Compound  Symmetry  Case  Functional  Result
Hf5ZrN6  No. 189  +1.5% uniaxial strain along [0001]  DFT-PBE  volume 12.0 Å³/atom
Mo2S3Se  No. 25  -  PBE+D3(BJ)  hole mass (harmonic mean over directions) 0.769 m_e
Pb2AlNbO6  No. 123  -  LAK  volume 12.6 Å³/atom
VMoN2  P4/mmm  at 9 GPa  PET-OMat-S (machine-learned potential)  volume 9.3 Å³/atom